Calculated properties

crystal, space group, method, states at Fermi level with spin-orbit coupling [per eV per atom]
intermetallic Ca2MgAu6, P-3m1, DFT-r2SCAN, 0.28
Ba2PtInO6 (barium platinum indium oxide), R-3m, DFT-r2SCAN, 0.33